{"formula": "Si(110) bearing one H per top Si atom, following adsorption of 2.4 HF per nm²", "case": "removal of one surface atom as SiF2(g), 1.25 nm² surface cell", "xc": "HSE06//r2SCAN+rVV10", "remark": "not checked against measurements; a rebuilt layer, which a real surface needn't reach; an upper bound", "energy of removal at the most favourable site found, using surface ligands where any are needed [eV]": 1.71}